We ran WC on TiNbRu6 (space group P4/mmm, No. 123) and found that its formation energy per atom is -0.2 eV/atom.
When LiCN (space group Pmmn) is calculated with vdW-DF-cx, the formation energy per atom is -0.3 eV/atom. Measurements on LiCN (Pnma) find a formation enthalpy of -121 kJ/mol.
We ran r²SCAN+SOC on PtZnAg2 (space group P4mm) and found that its formation energy per atom is -0.2 eV/atom.
When HgBiP (space group P3m1, No. 156) is calculated with PET-OMAD-S (machine-learned potential), the formation energy per atom is 0.1 eV/atom.
When ordered Mg0.75Cd0.25O (space group Pmm2, No. 25) is calculated with HSE06 (remark: doubtful: it includes the strain energy of another functional's geometry), the formation energy per atom is -2.3 eV/atom.
When InGa2B2As5 (space group Imm2, No. 44) is calculated with r²SCAN+D3(BJ)-ATM, the formation energy per atom is -0.1 eV/atom.
When Sc3Al2N5 (space group R-3m) is calculated with optB88-vdW (remark: doubtful: it includes the strain energy of another functional's geometry), the formation energy per atom is -1.8 eV/atom.
When MoNiGe (space group P-6m2, No. 187) is calculated with LDA, the formation energy per atom is -0.1 eV/atom.